First-principles data

With rev-vdW-DF2, we obtain for a neutral missing Si atom (site 13 of 13) in GeSi13 (space group No. 8) (Ge-rich environment, 28 atoms per supercell) (remark: doubtful: it includes the strain energy of another functional's geometry) a formation energy E_f of 3.3 eV.
With DFT (PBEsol), we obtain for a neutral Ti vacancy (15-fold site) in Ti4N (space group Cmmm) (30-atom cell, Ti-rich) a formation energy E_f of 4.0 eV.
With SevenNet-0 (machine-learned potential), we obtain for a neutral C self-interstitial in Co2HfCSi (space group No. 63) (pure-element reservoirs, 30-atom supercell) a formation energy E_f of 1.9 eV.
With DFT (PBEsol), we obtain for a neutral Rh antisite on the Cu site in Rh4CuZn3 (space group No. 139) (pure-element reservoirs, 32-atom supercell) a formation energy E_f of 0.1 eV.
With mBEEF, we obtain for a neutral N-on-P antisite (site 1 of 4) in Al6NP4As (space group Pm) (24-atom cell, from the pure elements) (remark: doubtful: it includes the strain energy of another functional's geometry) a formation energy E_f of 0.3 eV.
Calculations on a neutral missing Sn atom (site 1 of 4) in Sn4GeS4Se (space group No. 8) (pure-element reservoirs, 30-atom supercell) with OFR2 (remark: doubtful: it includes the strain energy of another functional's geometry) yield a formation energy E_f of 0.3 eV.
With DFT (r2SCAN), we obtain for a neutral missing Ga atom (9-fold site) in La2ZnGa2 (space group No. 12) (pure-element reservoirs, 30-atom supercell) a formation energy E_f of 2.2 eV.
Calculations on a neutral missing Zr atom in Hf3Zr3PdSb2 (space group No. 157) (pure-element reservoirs, 27-atom supercell) with r2SCAN+SOC (remark: doubtful: it includes the strain energy of another functional's geometry) yield a formation energy E_f of 3.1 eV.
Calculations on a neutral Ge self-interstitial in GeSi2 (space group No. 194) (Si-rich environment, 36 atoms per supercell) with DFT (PBEsol) yield a formation energy E_f of 2.5 eV.
With MACE-MPA-0 (machine-learned potential), we obtain for a neutral Y-on-Zn antisite in YHf2Zn6 (space group P6/mmm) (27-atom cell, from the pure elements) a formation energy E_f of 2.2 eV.
With mBEEF, we obtain for a neutral missing Ga atom (site 2 of 2) in Mg3Ga2SnO8 (space group No. 8) (pure-element reservoirs, 28-atom supercell) (remark: doubtful: it includes the strain energy of another functional's geometry) a formation energy E_f of 8.9 eV.
With DFT (PBEsol), we obtain for neutral H in an interstitial position in Mn2NiGe (space group No. 123) (pure-element reservoirs, 32-atom supercell) a formation energy E_f of -0.5 eV.
With r2SCAN+SOC, we obtain for neutral Xe in an interstitial position in Y6RhIn2 (space group No. 189) (pure-element reservoirs, 27-atom supercell) (remark: doubtful: it includes the strain energy of another functional's geometry) a formation energy E_f of 4.2 eV.
Calculations on a neutral C self-interstitial in Ti5NbCN5 (space group No. 156) (pure-element reservoirs, 48-atom supercell) with DFT (PBEsol) yield a formation energy E_f of 7.3 eV.
With DFT-LDA, we obtain for neutral F in an interstitial position in Hf2ZrGeO8 (space group No. 121) (pure-element reservoirs, 24-atom supercell) (remark: doubtful: it includes the strain energy of another functional's geometry) a formation energy E_f of 0.4 eV.
With hybrid DFT (HSE06), we obtain for a neutral missing In atom (site 2 of 4) in In3Se2S2 (space group No. 160) (pure-element reservoirs, 28-atom supercell) (remark: doubtful: it includes the strain energy of another functional's geometry) a formation energy E_f of -0.1 eV.
With r2SCAN+rVV10, we obtain for a neutral O interstitial in TiNiAl2 (space group P3m1) (36-atom cell, from the pure elements) a formation energy E_f of -3.3 eV.
With DFT (PBEsol), we obtain for a neutral Ti antisite on the Nb site in TiNbC2 (space group No. 123) (pure-element reservoirs, 32-atom supercell) a formation energy E_f of -0.5 eV.
Calculations on a neutral Mo antisite on the W site in WMo2Ru5 (space group No. 42) (pure-element reservoirs, 32-atom supercell) with hybrid DFT (HSE06) (remark: doubtful: it includes the strain energy of another functional's geometry) yield a formation energy E_f of 0.1 eV.
With vdW-DF2, we obtain for a neutral Ge antisite on the Rh site in BaPdRhGe2 (space group No. 119) (pure-element reservoirs, 25-atom supercell) (remark: doubtful: it includes the strain energy of another functional's geometry) a formation energy E_f of 2.0 eV.
Calculations on a neutral Ge vacancy (5-fold site) in LaIr2Ge2 (space group P4/nmm) (30-atom cell, from the pure elements) with DFT (r2SCAN) yield a formation energy E_f of 3.6 eV.
With DFT (PBEsol), we obtain for a neutral Ga antisite on the Mg site in Mg4LaGa3 (space group No. 123) (pure-element reservoirs, 32-atom supercell) a formation energy E_f of -0.1 eV.
Calculations on neutral Li in an interstitial position in TiSn3S6Se2 (space group No. 166) (pure-element reservoirs, 24-atom supercell) with hybrid DFT (HSE06) (remark: doubtful: it includes the strain energy of another functional's geometry) yield a formation energy E_f of -2.1 eV.
Calculations on a neutral In vacancy in Ni5InP (space group P4/mmm) (28-atom cell, from the pure elements) with DFT (PBEsol) yield a formation energy E_f of 3.2 eV.
With DFT (r2SCAN), we obtain for a neutral missing Rh atom (site 1 of 3) in Y4Rh3Pd (space group No. 123) (pure-element reservoirs, 32-atom supercell) a formation energy E_f of 1.7 eV.
With TPSS, we obtain for a neutral missing Al atom (site 1 of 2) in Al2TaNbO8 (space group No. 5) (pure-element reservoirs, 24-atom supercell) (remark: doubtful: it includes the strain energy of another functional's geometry) a formation energy E_f of 12.0 eV.
Calculations on a neutral Pd antisite on the Ag site in CaPd2Ag4 (space group No. 139) (pure-element reservoirs, 28-atom supercell) with MACE-MPA-0 (machine-learned potential) yield a formation energy E_f of -0.3 eV.
Calculations on a neutral missing S atom in Nb2SSe3 (space group No. 187) (pure-element reservoirs, 36-atom supercell) with PET-OMat-S (machine-learned potential) (remark: doubtful: it includes the strain energy of another functional's geometry) yield a formation energy E_f of 2.5 eV.
Calculations on a neutral missing Mn atom in Na2MnSnO4 (space group No. 10) (pure-element reservoirs, 32-atom supercell) with N12 (remark: doubtful: it includes the strain energy of another functional's geometry) yield a formation energy E_f of -0.3 eV.
With OFR2, we obtain for a neutral missing Mo atom in TiNbMo2Al12 (space group No. 139) (pure-element reservoirs, 32-atom supercell) (remark: doubtful: it includes the strain energy of another functional's geometry) a formation energy E_f of 1.5 eV.
With PET-OMat-S (machine-learned potential), we obtain for a neutral missing Si atom (site 1 of 2) in Ge7Si (space group No. 6) (Si-rich environment, 32 atoms per supercell) a formation energy E_f of 2.3 eV.
With r2SCAN+rVV10, we obtain for a neutral missing Fe atom in Be12Fe (space group No. 139) (Be-rich environment, 52 atoms per supercell) (remark: doubtful: it includes the strain energy of another functional's geometry) a formation energy E_f of 2.6 eV.